Simulation summary

Q: What does HSE06 hybrid DFT give for an Si atom at an interstitial site inside a suspended 2H-WS2 monolayer (remark: the same atoms are lower as another defect; a charge is only barely stable; such values missed their lab check)?
A: The (0/-) thermodynamic transition level above the valence band edge is 2.27 eV, the (0/-) thermodynamic transition level below the conduction band edge is 0.09 eV and the (0/-1) charge transition level relative to the vacuum level is -3.85 eV.